We ran DFT (LDA) on ordered Sn₀.₂₅Si₀.₇₅ (space group P4̄m2) and found that its average volume per atom is 22.7 A^3/atom. We ran GW (G₀W₀@PBE) on ordered Hf₀.₅Zr₀.₅O₂ (space group Cmmm) and found that its calculated electronic band gap is 5.17 eV. We ran MACE-MPA-0 (machine-learned potential) on Pb₂MgMoO₆ (space group Fm3̄m) and found that its θD from elastic constants is 378.7 K. When BiFeO2S (space group P4mm) is calculated with MACE-MPA-0 (machine-learned potential) (remark: not the ground state), the average volume per atom is 16.8 A^3/atom. We ran DFT (r2SCAN) on K₂CaSiO₄ (space group I4̄2m) and found that its hole effective mass (harmonic mean over directions) is 2.704 m₀. When LaYAl2O6 (space group R32) is calculated with DFT (r2SCAN), the calculated electronic band gap is 5.16 eV. We ran PET-OMat-S (machine-learned potential) on Ca₂TiMnO₆ (space group P4/mmm) (remark: not the ground state; without LO-TO splitting) and found that its maximum zone-center phonon frequency (no LO-TO splitting) is 722 cm⁻¹. When Ta2HfNbCo6Ge2 (space group P3m1) is calculated with optB88-vdW, the formation energy is -0.36 eV per atom. We ran DFT (r2SCAN) on H₄NF phase I (+1% (0001) biaxial strain, out-of-plane dimension fixed) and found that its calculated Eg^dir is 6.735 eV. We ran PET-OMat-S (machine-learned potential) on LuLaIr₆B₄ (space group P6/mmm) (uniaxial strain ε = +3% along [0001]) and found that its average volume per atom is 13.9 A^3/atom. We ran DFT (PBEsol) on an atomically thin sheet of Nb₂CS₂ (εxx = +3%, other strain components zero, x ∥ shortest lattice vector) and found that its DOS within ~0.2 eV of EF is 0.302 states/eV per atom, its energy relative to the unstrained structure is 10.48 meV atom⁻¹ and its 2D uniaxial stress σ (positive in tension) is 6.255 N/m. When MgZnSn2O6 (space group R3) is calculated with r2SCAN+rVV10, the θD from elastic constants is 502.6 K.